Calculated properties

formula, symmetry, system, theory, remark, result
amorphous In-Ga-Zn-O (In:Ga:Zn = 3:1:1), -, "O atom (bonded to 2 In and 1 Ga; 3.83 Å from the defect) at interstitial H (charge +1; as a hydroxyl; nearest metals Ga at 2.6 Å, In at 2.6 Å, In at 2.6 Å, In at 3.0 Å and Zn at 3.2 Å)", HSE06 on r²SCAN geometries, such values missed their lab check; a learned potential made the glass, quadrupole coupling C_Q of ¹⁷O -3.29 MHz
PtAl, "P2₁3, #198", off-center N_Pt, LAK + defect scattering theory, "not checked against measurements; only the initial slope, as a whole at.% may add far less; a host atom left its site as it relaxed", residual resistivity in the dilute limit 200 μΩ cm per at.%
Dy2O3, Ia-3, "Ca on Dy's site, on the 8a site with 6 O neighbours at a mean 2.28 Å", DD-RSH-CAM, a lower state may be missing; this method missed its lab check on levels, zero phonon line (electron capture at charge 0) 5.00 eV; relaxation energy (electron capture at charge 0) 1.36 eV; mean phonon energy (electron capture at charge 0) 45 meV; lower bound on the Huang Rhys factor (electron capture at charge 0) 29.9; classical barrier to nonradiative capture (electron capture at charge 0) 2.45 eV; emission peak if radiative (electron capture at charge 0) 3.65 eV
tungsten disilicide (WSi₂), "I4/mmm, #139", "Ta diffusion by exchange with a vacancy, substitutional on the W site, paired with V_W", PBEsol on r²SCAN geometries, not checked against measurements; a structure wasn't relaxed in its final electronic state; an upper bound; activation energies built on it missed their lab check, migration barrier (within the (001) plane) 6.97 eV; upper bound on the migration barrier (in all three dimensions) 9.85 eV; top of the highest hop in which the guest moves (above the lowest guest-vacancy pair) 6.45 eV
Ca-Hf co-doped wurtzite Al₀.₇₅Sc₀.₂₅N with 8.33% Ca and 8.33% Hf on the cation sites, -, "unstressed, disorder represented by a single Al₂₈Sc₁₂Hf₄Ca₄N₄₈ quasirandom cell", HSE06, the same calculation in r2SCAN+rVV10 missed its lab check, optical permittivity perpendicular to c 4.86; optical permittivity along c 5.10
aqueous Al–Sb oxidation reaction between H₂O₂ and the Al(OH)₂(H₂O)–SbH₂ molecular cluster model of AlSb, -, "3 additional explicit water molecules, 1 M etchant, stepwise oxidation", ωB97M-V/C-PCM//B3LYP-D4, "this method missed its lab check; the metal has fewer neighbors than in many solids, so may react far more easily than its film; the metal may hold too few waters; ωB97M-V's barriers on metals are below measured ones", "Gibbs energy barrier at 25 °C (largest rise from the reactants or any minimum reached first) 58.0 kJ/mol; log10 of the Eyring rate per bond in s⁻¹ (25 °C, 1 mol/L of etchant) 2.6"
"Cu interstitial in hydrogenated amorphous silicon nitride (a-SiN:H, 20 at.% H)", -, mean over the most stable site of each cell, r²SCAN+rVV10 on r²SCAN geometries, not checked against measurements; the glass is a bond-switching model; the guest binds to a flaw of the glass in some cells; inside a band, transition level above valence band (+2/+1) -0.07 eV
splitting of chemisorbed CH₃CH₂CH₂CH₃ into adsorbed CH₃CH₂CH₂CH₂ and a hydrogen adatom on Si-terminated CoSi₂(111), -, -, harmonic transition-state theory on rev-vdW-DF2, this method missed its lab check on barriers, "log10 of the forward rate constant in s⁻¹ (200 °C) -0.2; log10 of the forward rate constant in s⁻¹ (300 °C) 1.9; log10 of the forward rate constant in s⁻¹ (400 °C) 3.4; log10 of the backward rate constant in s⁻¹ (300 °C, per site at unit coverages) 1.6; log10 of the reaction probability per collision from the gas (300 °C) -10.8"